DFT results

Si0.65Na0.35Ox glass by r²SCAN+rVV10 (remark: a learned potential made the glass) -> electronic dielectric constant 2.20, static dielectric constant 5.81
amorphous Si59B23Ti18 oxide by r²SCAN+rVV10 (remark: a learned potential made the glass) -> electronic dielectric constant 2.41, static dielectric constant 4.48